DFT results

According to PBE, AlO(OH) [I212121] has a theoretical density of 1.78 g/cm³, a formation energy ΔE_cp relative to the most competing phases of 138 meV per atom and a cohesive energy per atom of 5.13 eV/atom. Experimentally, AlO(OH) (diaspore, Pnma) has a density of 3.44 g/cm³ (printed as specific gravity).
At the r2SCAN+rVV10 level, Cl6 Cu2 Pt1 [C2/m] shows a theoretical density of 4.54 g/cm³, a formation energy ΔE_cp relative to the most competing phases of 21 meV per atom and a cohesive energy per atom of 3.18 eV/atom.